First-principles data

| formula | space group | system | functional | remark | result |
|---|---|---|---|---|---|
| Mo-Ru-Ni compound MoRu₂Ni | P4/mmm | - | MACE-MPA-0 (machine-learned potential) | - | isotropic shear modulus μ (Hill approximation) 127.9 GPa; E_VRH 334.3 GPa; second-order elastic constant C11 434.1 GPa; second-order elastic constant C12 209.6 GPa; second-order elastic constant C13 233.3 GPa; second-order elastic constant C33 376.4 GPa |
| Pt-Sn compound Pt₅Sn | P1̄ | - | WC | - | computed band gap 0.0 eV |
| Ag₄SiGeSe₆ | Cm | at the lattice parameters of Ag₄SiGeS₆ | DFT (PBEsol) | without LO-TO splitting | highest-frequency Γ mode without LO–TO splitting 485 cm-1 |
| Ti₂Pt₂Au₂InAl | P4̄m2 | - | DFT (r2SCAN) | without LO-TO splitting | highest-frequency Γ mode without LO–TO splitting 286 cm-1 |
| magnesium lanthanum nickel arsenide (MgLaNi₂As₂) | P3̄m1 | - | RPA@r²SCAN | - | formation energy -0.8 eV atom⁻¹ |
| ordered Ga₀.₅Al₀.₅Sb | I4̄2d | - | DFT (LDA) | - | lowest optical phonon frequency at Γ (imaginary shown as negative) 57.13 cm-1 |
| sodium lithium tantalum sulfide (Na₂LiTaS₄) | P4̄2m | - | hybrid DFT (HSE06) | - | computed band gap 4.2 eV |
| Sc-Ru-Pt compound Sc₃Ru₂Pt | P4/mmm | - | hybrid DFT (HSE06) | - | computed band gap 0.0 eV |